rVV10 run on Sn2AsPCl2 (Pm), sheet, 2 layers (remark: doubtful: the gap is so narrow that the bands may be crossed or inverted) finished: theoretical energy band gap = 0.03 eV